DFT results

crystal, symmetry, case, theory, remark, result
GaZn2Au, P4/mmm, "(110) face, 12.3 Å thick film", DFT-LDA, -, electronic DOS in a window of about ±0.2 eV centered on the Fermi energy 0.264 states/eV per atom
HfCoAs, Pnma, "(100) surface, 9.6 Å film", mBEEF, -, electronic DOS in a window of about ±0.2 eV centered on the Fermi energy 0.603 states/eV per atom
Au2Ag6Sb, Immm, "(010) surface, 4.3 Å film", r2SCAN meta-GGA, -, electronic DOS in a window of about ±0.2 eV centered on the Fermi energy 0.339 states/eV per atom
GdAgSi, P-62m, "(10-10) surface, 12.1 Å film", HSE06 hybrid DFT, -, electronic DOS in a window of about ±0.2 eV centered on the Fermi energy 0.156 states/eV per atom; electron spin polarization in an energy window around E_F 59.59 %; maximum local spin moment 7.106 Bohr magnetons
Ag4PdCa5, P4/mmm, "(101) face, 3.5 Å thick film", HSE06 hybrid DFT, -, electronic DOS in a window of about ±0.2 eV centered on the Fermi energy 0.628 states/eV per atom
ScGe2, Cmcm, -, optB86b-vdW, -, electronic DOS in a window of about ±0.2 eV centered on the Fermi energy 0.383 states/eV per atom
AlPtLaSi2, I4mm, -, r2SCAN meta-GGA, -, electronic DOS in a window of about ±0.2 eV centered on the Fermi energy 0.329 states/eV per atom
GaAu, Pnma, "(110) face, 9.3 Å thick film", SG4, doubtful, electronic DOS in a window of about ±0.2 eV centered on the Fermi energy 0.289 states/eV per atom
Ni3PtCo3, P63/m, "(0001) face, 6.1 Å thick film", HSEsol, -, electronic DOS in a window of about ±0.2 eV centered on the Fermi energy 0.192 states/eV per atom; electron spin polarization in an energy window around E_F 13.94 %; maximum local spin moment 2.327 Bohr magnetons
Pd4Ge, Cmmm, -, HSE06 hybrid DFT, -, electronic DOS in a window of about ±0.2 eV centered on the Fermi energy 0.287 states/eV per atom
Sn5Mg, P-62m, "(10-10) face, 14.8 Å thick film", rev-vdW-DF2, doubtful, electronic DOS in a window of about ±0.2 eV centered on the Fermi energy 0.455 states/eV per atom
ordered InP0.25As0.75, R-3m, "(11-20) face, 4.0 Å thick film", r2SCAN meta-GGA, -, electronic DOS in a window of about ±0.2 eV centered on the Fermi energy 0.260 states/eV per atom
AlMn, Pm-3m, "(110) face, 10.3 Å thick film", optB86b-vdW, -, electronic DOS in a window of about ±0.2 eV centered on the Fermi energy 0.931 states/eV per atom; electron spin polarization in an energy window around E_F -39.08 %; maximum local spin moment 3.313 Bohr magnetons
ScIBr, P21/m, "sheet, 2 layers", DFT-LDA, "doubtful: the cells may differ in a second way, such as a distortion that only some of them made, so their differences needn't come from the stated change", electronic DOS in a window of about ±0.2 eV centered on the Fermi energy 0.731 states/eV per atom
Cu2Pd3V, P4/mmm, "(101) face, 13.2 Å thick film", DFT (PBEsol), -, electronic DOS in a window of about ±0.2 eV centered on the Fermi energy 0.759 states/eV per atom
Ru2Co2NiAl5, R-3m, "(11-20) surface, 4.1 Å film", DFT (PBEsol), -, electronic DOS in a window of about ±0.2 eV centered on the Fermi energy 1.032 states/eV per atom; electron spin polarization in an energy window around E_F -36.95 %; maximum local spin moment 1.139 Bohr magnetons